formula & symmetry & theory & calculated widest gap near the Fermi level [eV] & calculated gap between filled and empty levels [eV] \\
\hline
In2GaAl3Sb6 & Pm & HSE & 1.051 & 1.051 \\